{"compound": "tetragonal HgCdTe2(001) [zincblende (100)] covered by tetragonal Ba2ZrO4(001)", "method": "r²SCAN+rVV10", "work of interfacial separation [J m⁻²]": 0.41, "shortest interfacial contact distance [Å]": 2.21, "interface dipole potential [eV]": -1.41}
{"compound": "t-HfO2(100) covered by trigonal Nd2O2S(0001)", "method": "r²SCAN+rVV10", "work of interfacial separation [J m⁻²]": 2.31, "shortest interfacial contact distance [Å]": 2.04, "interface dipole potential [eV]": -0.60}
{"compound": "orthorhombic Sr2Ta2O7(010) covered by Cu3Au-type VIr3(100)", "method": "r²SCAN+rVV10", "remark": "this method failed a lab check: work of separation", "work of interfacial separation [J m⁻²]": 1.59}
{"compound": "Pnnm CuSe2(001) on Pmn21 Ag3PS4(110)", "method": "r²SCAN+rVV10", "remark": "this method failed a lab check: work of separation", "work of interfacial separation [J m⁻²]": 0.59}
{"compound": "P21/c Ca3WO6(10-1) on Fd-3m MgAl2O4(110)", "method": "r²SCAN+rVV10", "work of interfacial separation [J m⁻²]": 2.46, "shortest interfacial contact distance [Å]": 1.85, "interface dipole potential [eV]": -0.91}
{"compound": "cubic Co3O4(110) covered by body-centered cubic Ta(110)", "method": "r²SCAN+rVV10", "remark": "this method failed a lab check: work of separation", "work of interfacial separation [J m⁻²]": 4.57}
{"compound": "tetragonal BaZrN2(001) covered by cubic HfO2(111)", "method": "r²SCAN+rVV10", "work of interfacial separation [J m⁻²]": 0.93, "shortest interfacial contact distance [Å]": 2.03, "interface dipole potential [eV]": 2.51}
{"compound": "Cmc21 WP2(111) on P-3m1 BaMg2As2(0001)", "method": "r²SCAN+rVV10", "remark": "this method failed a lab check: work of separation", "work of interfacial separation [J m⁻²]": 1.24}
{"compound": "cubic ScN(100) covered by cubic TiRu(100)", "method": "r²SCAN+rVV10", "remark": "this method failed a lab check: work of separation", "work of interfacial separation [J m⁻²]": 3.99}
{"compound": "P42/mnm MgF2(100) on Cmc21 Ge2ON2(110)", "method": "r²SCAN+rVV10", "work of interfacial separation [J m⁻²]": 0.82, "shortest interfacial contact distance [Å]": 1.80, "interface dipole potential [eV]": -0.67}
{"compound": "Ru(0001) on GeO2(110) (rutile structure)", "method": "r²SCAN+rVV10", "remark": "this method failed a lab check: a work of adhesion's change between two substrates", "work of separation (WoS) [J m⁻²]": 1.69, "work of adhesion (capped at twice the metal surface energy) [J m⁻²]": 1.69, "Young–Dupré contact angle [deg]": 119}
{"compound": "Ag(001) on Al-ended Ti2AlC(0001) (211 MAX structure)", "method": "r²SCAN+rVV10", "work of separation (WoS) [J m⁻²]": 2.21, "work of adhesion (capped at twice the metal surface energy) [J m⁻²]": 2.21, "Young–Dupré contact angle [deg]": 45, "interfacial spacing d [Å]": 2.00}
{"compound": "cubic CdS(110) covered by trigonal NiTe2(0001)", "method": "r²SCAN+rVV10", "remark": "this method failed a lab check: work of separation", "work of interfacial separation [J m⁻²]": 0.32}
{"compound": "Cu(001) in contact with HfGeO4(001) (scheelite type)", "method": "r²SCAN+rVV10", "remark": "this method failed a lab check: a work of adhesion's change between two substrates", "work of separation (WoS) [J m⁻²]": 1.08, "work of adhesion (capped at twice the metal surface energy) [J m⁻²]": 1.08, "Young–Dupré contact angle [deg]": 118}
{"compound": "hexagonal BN(0001) covered by orthorhombic Pd3S(001)", "method": "r²SCAN+rVV10", "remark": "this method failed a lab check: work of separation", "work of interfacial separation [J m⁻²]": 0.74}
{"compound": "monoclinic Y2GeO5(10-1) covered by orthorhombic InOF(011)", "method": "r²SCAN+rVV10", "work of interfacial separation [J m⁻²]": 1.38, "shortest interfacial contact distance [Å]": 2.11, "interface dipole potential [eV]": -0.24}